Computed values

* Co1 Ni2 Pd2 (R3m, no. 160), keeping the CoNi₂Cu₂ lattice: vdW-DF net magnetic moment μ 0.69 μB per atom
* Au1 Cu9 Sn2 (P3m1, no. 156): SevenNet-l3i5 (machine-learned potential) bulk modulus B 87 GPa
* Bi3 Sb1 Se6, sheet, in-plane uniaxial ε = -1%, ⊥ shortest lattice translation: PBEsol E_strain 0.581 meV per atom, σ2D (uniaxial, tensile positive) -0.625 N/m
* B2 Co1 Fe3 (Fmm2, no. 42): PBE density 7.709 g/cc, nearest-neighbor distance averaged over all atoms 2.137 angstrom, length of lattice vector a 4.213 angstrom, lattice constant b 7.100 angstrom, lattice parameter c 7.146 angstrom, Fe-site bond length averaged over the 15 nearest neighbours 2.481 angstrom
* Cu1 Li3 (Pm3̄m, no. 221), keeping the Au₃Cu lattice: WC+SOC density of states within about 0.2 eV of the Fermi energy 0.383 states/eV per atom, average Fermi velocity 6.177 10⁵ m/s
* SrCu2O2 (I41/amd), +2% biaxial strain in the (001) plane: PBEsol theoretical minimum vertical band gap 1.699 eV [measured: unstrained SrCu2O2 (tetragonal, I41/amd): band gap 3.3 eV (direct)]
* tetragonal PbTiO₃, at 8 GPa: PBE (remark: doubtful) CBM effective mass 0.73 m_0
* Ca2SrPBi (P4/mmm): PBE formation energy from the elements -0.92 eV per atom